{"compound": "Hf4PtN2", "space_group": "Cmcm", "method": "DFT (r2SCAN)", "imaginary dielectric function ε2 (interband only) at 0.5 eV": 52, "imaginary dielectric function ε2 (interband only) at 0.75 eV": 45, "imaginary dielectric function ε2 (interband only) at 1 eV": 28, "imaginary dielectric function ε2 (interband only) at 1.25 eV": 22, "imaginary dielectric function ε2 (interband only) at 1.5 eV": 17, "imaginary dielectric function ε2 (interband only) at 2 eV": 14}
{"compound": "Co3Ir2", "space_group": "R-3m", "method": "DFT (r2SCAN)", "imaginary dielectric function ε2 (interband only) at 3 eV": 18, "imaginary dielectric function ε2 (interband only) at 5 eV": 6.3}
{"compound": "orthorhombic BaHf2N3", "space_group": "Immm, no. 71", "method": "DFT (r2SCAN)", "imaginary dielectric function ε2 (interband only) at 0.5 eV": 2.4, "imaginary dielectric function ε2 (interband only) at 0.75 eV": 2.4, "imaginary dielectric function ε2 (interband only) at 1 eV": 5.1, "imaginary dielectric function ε2 (interband only) at 1.25 eV": 6.5, "imaginary dielectric function ε2 (interband only) at 1.5 eV": 8.5, "imaginary dielectric function ε2 (interband only) at 2 eV": 3.9}
{"compound": "cubic ScAg2In", "space_group": "Fm-3m, no. 225", "method": "DFT (r2SCAN)", "imaginary dielectric function ε2 (interband only) at 3 eV": 15, "imaginary dielectric function ε2 (interband only) at 5 eV": 7.1}
{"compound": "trigonal ScPd2InGa2", "space_group": "P-3m1, no. 164", "method": "DFT (r2SCAN)", "imaginary dielectric function ε2 (interband only) at 3 eV": 11, "imaginary dielectric function ε2 (interband only) at 5 eV": 7.3}
{"compound": "monoclinic NbBi2", "space_group": "C2/m, no. 12", "method": "r2SCAN+rVV10", "imaginary dielectric function ε2 (interband only) at 3 eV": 27, "imaginary dielectric function ε2 (interband only) at 5 eV": 11}
{"compound": "monoclinic Sc2Ti2N3", "space_group": "C2/m, no. 12", "method": "DFT (r2SCAN)", "imaginary dielectric function ε2 (interband only) at 0.5 eV": 50, "imaginary dielectric function ε2 (interband only) at 0.75 eV": 33, "imaginary dielectric function ε2 (interband only) at 1 eV": 26, "imaginary dielectric function ε2 (interband only) at 1.25 eV": 23, "imaginary dielectric function ε2 (interband only) at 1.5 eV": 15, "imaginary dielectric function ε2 (interband only) at 2 eV": 15}
{"compound": "monoclinic Y2Ag2Zn3", "space_group": "C2/m, no. 12", "method": "DFT (r2SCAN)", "imaginary dielectric function ε2 (interband only) at 3 eV": 7.1, "imaginary dielectric function ε2 (interband only) at 5 eV": 5.9}
{"compound": "orthorhombic BaSrCu4", "space_group": "Immm, no. 71", "method": "DFT (r2SCAN)", "imaginary dielectric function ε2 (interband only) at 3 eV": 8.2, "imaginary dielectric function ε2 (interband only) at 5 eV": 3.1}
{"compound": "cubic CaAcZnGa", "space_group": "F-43m, no. 216", "method": "DFT (r2SCAN)", "imaginary dielectric function ε2 (interband only) at 3 eV": 7.1, "imaginary dielectric function ε2 (interband only) at 5 eV": 4.7}
{"compound": "tetragonal Hf2NiAl8", "space_group": "P4/mmm, no. 123", "method": "DFT (r2SCAN)", "imaginary dielectric function ε2 (interband only) at 3 eV": 17, "imaginary dielectric function ε2 (interband only) at 5 eV": 12}
{"compound": "Hf3Cu4Si4", "space_group": "Immm", "method": "DFT (r2SCAN)", "imaginary dielectric function ε2 (interband only) at 3 eV": 19, "imaginary dielectric function ε2 (interband only) at 5 eV": 11}
{"compound": "orthorhombic SrMg4Pd", "space_group": "Pmma, no. 51", "method": "DFT (r2SCAN)", "imaginary dielectric function ε2 (interband only) at 0.5 eV": 99, "imaginary dielectric function ε2 (interband only) at 0.75 eV": 60, "imaginary dielectric function ε2 (interband only) at 1 eV": 29, "imaginary dielectric function ε2 (interband only) at 1.25 eV": 17, "imaginary dielectric function ε2 (interband only) at 1.5 eV": 11, "imaginary dielectric function ε2 (interband only) at 2 eV": 12}
{"compound": "cubic Nb6Ni16Si7", "space_group": "Fm-3m, no. 225", "method": "DFT (r2SCAN)", "imaginary dielectric function ε2 (interband only) at 0.5 eV": 97, "imaginary dielectric function ε2 (interband only) at 0.75 eV": 59, "imaginary dielectric function ε2 (interband only) at 1 eV": 35, "imaginary dielectric function ε2 (interband only) at 1.25 eV": 29, "imaginary dielectric function ε2 (interband only) at 1.5 eV": 26, "imaginary dielectric function ε2 (interband only) at 2 eV": 27}
{"compound": "tetragonal MgIrGa", "space_group": "I4mm, no. 107", "method": "DFT (r2SCAN)", "imaginary dielectric function ε2 (interband only) at 3 eV": 25, "imaginary dielectric function ε2 (interband only) at 5 eV": 13}
{"compound": "monoclinic Y2Zr3Ir2", "space_group": "C2/m, no. 12", "method": "DFT (r2SCAN)", "imaginary dielectric function ε2 (interband only) at 3 eV": 13, "imaginary dielectric function ε2 (interband only) at 5 eV": 9.3}